Within the Wannier-Mott model (on r2SCAN's masses and permittivity), orthorhombic Ba3SiI2 (space group Fddd) (remark: by the Wannier-Mott model) is found to have a calculated exciton binding energy included in the optical gap of 0.08 eV.